1. triclinic Cu<sub>6</sub>Cr<sub>3</sub>RhMo<sub>4</sub>O<sub>24</sub> in P1: r2SCAN enthalpy of formation -1.6 eV/atom
2. rhombohedral calcium silver iodide CaAgI<sub>3</sub> in R-3: r2SCAN D<sub>calc</sub> 4.50 g/cm³, signed distance to the hull of all other phases (positive above) 22 meV/atom, atomisation energy per atom 2.97 eV/atom